First-principles data

Crystal  System  Theory  Remark  Shortest Cu–Cu bond length [Å]  Upper end of the Cu–Cu bond-length range [Å]  Cu–O bond length to the adsorbate [Å]
pristine copper (111) substrate  surface Cu atom (bonded to 9 Cu, and to O of the adsorbate; 0.1 Å above the adsorbate-free surface's top heavy atom; one of 2 alike) beside the adsorbed product of the step Cu(acac)2 → Cu(acac)* + acac*, coverage 1.14 per nm²  r²SCAN+rVV10  the product may have lower forms  2.52  2.58  2.03